Simulation summary

ordered Cs₀.₅K₀.₅CdAs in P4mm, tetragonal was studied in r2SCAN+rVV10, where its distance to the next valence band equals 0.00 eV.